First-principles data

DD-RSH-CAM run on Ti3O3N2 (space group No. 8), O_{N}, site at 0.82 0 0.06, multiplicity 2, Wyckoff letter a (remark: further charges may be stable) finished: (+/0) defect level below the bottom of the conduction band = 0.52 eV
r2SCAN with HSE06 band edges run on Bi4V2O11 (space group No. 2), Cl_{O}, Wyckoff position 2i (0.02, 0.76, 0.49) (remark: further charges may be stable) finished: (+/0) defect level below the bottom of the conduction band = 0.49 eV
r2SCAN with HSE06 band edges run on GaAl4P5 (space group No. 44), Va_{Al}, 4d position, fractional coordinates 0, 0.4, 0 (remark: further charges may be stable) finished: (2−/3−) defect level below the bottom of the conduction band = 0.42 eV
DD-RSH-CAM run on hafnium titanate (HfTiO4) (space group No. 2), H_{i} (remark: further charges may be stable) finished: (+/0) defect level below the bottom of the conduction band = 1.81 eV
DD-RSH-CAM run on Sr2VN3 (space group No. 15), H_{i} finished: (+/0) defect level below the bottom of the conduction band = 0.90 eV, (0/−) defect level below the bottom of the conduction band = 0.38 eV
r2SCAN with HSE06 band edges run on BaGa2Ge2O8 (space group No. 14), F_{O}, 4e Wyckoff site, (x, y, z) = (0.43, 0.19, 0.57) finished: (+/−) defect level below the bottom of the conduction band = 1.26 eV
r2SCAN with HSE06 band edges run on BaZrO3 (space group I4/mcm), interstitial Zr finished: (4+/3+) defect level below the bottom of the conduction band = 1.04 eV, (3+/2+) defect level above the top of the valence band = 4.00 eV, (3+/2+) defect level below the bottom of the conduction band = 0.70 eV, (2+/0) defect level above the top of the valence band = 4.04 eV, (2+/0) defect level below the bottom of the conduction band = 0.66 eV
r2SCAN with HSE06 band edges run on Ba3Ca2Si2N6 (space group C2/c), Ba on Ca's site finished: (0/−) defect level below the bottom of the conduction band = 0.04 eV
DFT-HSE06 run on LiNbO2 (space group P63/mmc), Cl on O's site finished: (0/−) defect level below the bottom of the conduction band = 0.38 eV
r2SCAN with HSE06 band edges run on Ba3W2O9 (space group No. 167), Y_{Ba} (remark: further charges may be stable) finished: (+/−) defect level below the bottom of the conduction band = 0.97 eV